AsIn3P2 (Cc, no. 9), (13-3) surface plane by r2SCAN+rVV10 -> surface energy γ 0.79 J m-2